Simulation summary

Mn2PtNi5 (Cmmm), +2% uniaxial strain along [100], other dimensions held / PBEsol / mean distance to the nearest neighbour: 2.506 Å / shortest distance from Ni to its first shell of neighbours: 2.484 Å / longest distance from Ni to its first shell of neighbours: 2.642 Å
ordered SnS0.5Se0.5 (R-3m), on the lattice of Pb2SSe / PBE / mean distance to the nearest neighbour: 3.037 Å / mean distance from the Sn site to its 6 nearest neighbours: 3.057 Å
ZrAgSi2 (P4/nmm), +1.8% shear strain between [110] and [001] / PBEsol / mean distance to the nearest neighbour: 2.671 Å / shortest distance from Zr to its first shell of neighbours: 2.742 Å / longest distance from Zr to its first shell of neighbours: 2.819 Å
NbWSe4, isolated sheet, on the lattice of NbWS4 / PBEsol / mean distance to the nearest neighbour: 2.527 Å / height between the outermost atoms: 3.534 Å / mean distance from the Se site to its 3 nearest neighbours: 2.542 Å
Yb2SnTiO6 (P4/mmm), on the lattice of Eu2SnTiO6 / PBEsol / mean distance to the nearest neighbour: 2.106 Å / mean distance from the Yb site to its 12 nearest neighbours: 2.810 Å
cubic perovskite BaTiO3, +1% uniaxial strain along [110], other dimensions held / r2SCAN / mean distance to the nearest neighbour: 2.167 Å / shortest distance from Ti to its first shell of neighbours: 1.997 Å / longest distance from Ti to its first shell of neighbours: 2.007 Å
PbZnSSe (R3m), on the lattice of PbSnSSe / PBEsol / mean distance to the nearest neighbour: 2.649 Å / mean distance from the Zn site to its 6 nearest neighbours: 2.886 Å
HfGeO4 (Cmmm), on the lattice of HfSiO4 / PBE / mean distance to the nearest neighbour: 1.894 Å / mean distance from the Ge site to its 6 nearest neighbours: 1.895 Å
ScTaCl8 (P2), +4.5% shear strain between [010] and [100] / PBE+D3(BJ) / mean distance to the nearest neighbour: 2.341 Å / shortest distance from Ta to its first shell of neighbours: 2.258 Å / longest distance from Ta to its first shell of neighbours: 2.504 Å
SbI2, isolated sheet / PBEsol / mean distance to the nearest neighbour: 3.270 Å / height between the outermost atoms: 3.898 Å / lattice constant a: 3.714 Å / mean distance from the Sb site to its 8 nearest neighbours: 3.270 Å
GaTe, isolated sheet, +6% uniaxial strain in its plane, at right angles to a shortest lattice vector, other dimensions held / PBE / mean distance to the nearest neighbour: 2.603 Å / height between the outermost atoms: 4.911 Å / shortest distance from Ga to its first shell of neighbours: 2.479 Å / longest distance from Ga to its first shell of neighbours: 2.776 Å
Pb2TiTaO6 (I4/m), on the lattice of Ca2TiTaO6 / PBEsol / mean distance to the nearest neighbour: 2.068 Å / mean distance from the Pb site to its 8 nearest neighbours: 2.645 Å
ordered WSe0.25S1.75 (Cm), -2.4% biaxial strain in the (100) plane, other dimensions held / PBE+D3(BJ) / mean distance to the nearest neighbour: 2.402 Å / shortest distance from W to its first shell of neighbours: 2.388 Å / longest distance from W to its first shell of neighbours: 2.517 Å
ordered TiTa0.5Nb0.5Ru2 (P4/mmm), +2% biaxial strain in the (001) plane, other dimensions held / PBEsol / mean distance to the nearest neighbour: 2.714 Å / shortest distance from Ru to its first shell of neighbours: 2.711 Å / longest distance from Ru to its first shell of neighbours: 2.722 Å
alpha-SnSe, -2.4% biaxial strain in the (100) plane, other dimensions held / rev-vdW-DF2 / mean distance to the nearest neighbour: 2.782 Å / shortest distance from Sn to its first shell of neighbours: 2.782 Å / longest distance from Sn to its first shell of neighbours: 2.811 Å
Ba2SnTiO6 (P4/mmm), +1% uniaxial strain along [100], other dimensions held / PBEsol / mean distance to the nearest neighbour: 2.170 Å / shortest distance from O to its first shell of neighbours: 1.946 Å / longest distance from O to its first shell of neighbours: 2.102 Å
BaPb3 (R-3m), +2.25% shear strain between [0001] and [11-20] / r2SCAN / mean distance to the nearest neighbour: 3.370 Å / shortest distance from Ba to its first shell of neighbours: 3.682 Å / longest distance from Ba to its first shell of neighbours: 3.801 Å
Y5Ni2Bi (I4/mcm), +2.4% biaxial strain in the (001) plane, other dimensions held / PBEsol / mean distance to the nearest neighbour: 2.934 Å / shortest distance from Ni to its first shell of neighbours: 2.846 Å / longest distance from Ni to its first shell of neighbours: 3.055 Å
GeSi11 (Pmm2), +3% uniaxial strain along [010], other dimensions held / PBEsol / mean distance to the nearest neighbour: 2.374 Å / shortest distance from Ge to its first shell of neighbours: 2.402 Å / longest distance from Ge to its first shell of neighbours: 2.440 Å
MnVO4 (Pmn2_1), +2.25% shear strain between [100] and [001] / PBE / mean distance to the nearest neighbour: 1.881 Å / shortest distance from V to its first shell of neighbours: 1.862 Å / longest distance from V to its first shell of neighbours: 2.027 Å
TiWO5 (Pmn2_1), on the lattice of HfWO5 / PBE / mean distance to the nearest neighbour: 1.830 Å / mean distance from the Ti site to its 5 nearest neighbours: 2.036 Å
ordered AlP0.25As0.75 (Pm), on the lattice of Ga4PAs3 / PBEsol / mean distance to the nearest neighbour: 2.405 Å / mean distance from the Al site to its 4 nearest neighbours: 2.426 Å
ordered In0.5Ga0.5Sb0.25P0.75 (Cmm2), +1.8% shear strain between [100] and [010] / PBE / mean distance to the nearest neighbour: 2.502 Å / shortest distance from P to its first shell of neighbours: 2.437 Å / longest distance from P to its first shell of neighbours: 2.608 Å
In2AlSb3 (P3m1), +2% uniaxial strain along [11-20], other dimensions held / LDA / mean distance to the nearest neighbour: 2.716 Å / shortest distance from In to its first shell of neighbours: 2.768 Å / longest distance from In to its first shell of neighbours: 2.798 Å
CaAgZn (C2/m), +1.5% biaxial strain in the (001) plane, other dimensions held / PBEsol / mean distance to the nearest neighbour: 2.808 Å / shortest distance from Ca to its first shell of neighbours: 3.151 Å / longest distance from Ca to its first shell of neighbours: 3.873 Å
Ga3NPAs (P3m1), on the lattice of Al3NPAs / r2SCAN / mean distance to the nearest neighbour: 2.171 Å / mean distance from the Ga site to its first shell of neighbours: 2.246 Å
Cd4P2Se (P-6m2), on the lattice of Cd4As2Se / r2SCAN / mean distance to the nearest neighbour: 2.555 Å / mean distance from the P site to its 4 nearest neighbours: 2.595 Å
KLaZr2O6 (I-42m), -3.6% biaxial strain in the (001) plane, other dimensions held / r2SCAN / mean distance to the nearest neighbour: 2.153 Å / shortest distance from K to its first shell of neighbours: 2.703 Å / longest distance from K to its first shell of neighbours: 3.478 Å
AlSi2O6 (C222), -3% biaxial strain in the (001) plane, other dimensions held / PBEsol / mean distance to the nearest neighbour: 1.608 Å / shortest distance from O to its first shell of neighbours: 1.592 Å / longest distance from O to its first shell of neighbours: 1.710 Å
GeBi4Te7 (P-3m1), +2.25% shear strain between [1-100] and [0001] / rev-vdW-DF2 / mean distance to the nearest neighbour: 3.069 Å / shortest distance from Ge to its first shell of neighbours: 3.005 Å / longest distance from Ge to its first shell of neighbours: 3.032 Å
MnAs2FeO6 (R3), on the lattice of MnSb2FeO6 / PBE / mean distance to the nearest neighbour: 1.873 Å / mean distance from the As site to its 3 nearest neighbours: 1.857 Å
IrCuF8 (Imm2), -2.25% uniaxial strain along [100], other dimensions held / PBEsol / mean distance to the nearest neighbour: 1.838 Å / shortest distance from Ir to its first shell of neighbours: 1.860 Å / longest distance from Ir to its first shell of neighbours: 1.920 Å